Calculated properties

At the GGA-PBE level, a (10-10)-oriented trigonal In<sub>3</sub>Ni<sub>2</sub> surface in #164 (7.5 Å film) (remark: doubtful: it includes the strain energy of another functional's geometry) shows an E<sub>surf</sub> of 1.14 J/m².